| compound | symmetry | system | theory | remark | energy of substitution [eV] |
|---|---|---|---|---|---|
| ilmenite-type ZnSnO3 | R-3 | Ta substituting for Zn, 1 in 8 | optB88-vdW | doubtful: it includes the strain energy of another functional's geometry | -1.8 |
| Al₅Ru₆Ta | C2/m | Ni-for-Ru substitution (Ni_Ru) (next to 7 Al, 6 Ru and 1 Ta), 1-in-18 replacement | BEEF-vdW | doubtful: it includes the strain energy of another functional's geometry | -0.1 |
| Sn₅Ni₅NbZr₄ | R3m | Cd-for-Sn substitution (Cd_Sn) (site 5 of 5), 1-in-15 replacement | HSE06 | - | 1.7 |
| Cu₂MgO₃ | Pmmn | Al-for-Mg substitution (Al_Mg), 1-in-8 replacement | PET-MAD-S 1.6 (machine-learned potential) | - | -0.9 |
| lithium orthotantalate (Li₃TaO₄) | P2/c | P-for-O substitution (P_O) (5-fold site), 1-in-16 replacement | SevenNet-l3i5 (machine-learned potential) | - | 6.5 |
| Zn₃MgTe₄ | Amm2 | Ag-for-Zn substitution (Ag_Zn) (site 2 of 2), 1-in-12 replacement | HSE06 | - | 1.7 |
| CaF2-type cobalt disilicide | - | W-for-Si substitution (W_Si), 1-in-16 replacement | r²SCAN | - | 1.0 |
| Sn₃In₃Au₄ | P3m1 | Cu-for-Au substitution (Cu_Au) (site 1 of 4), 1-in-12 replacement | r²SCAN | - | 0.6 |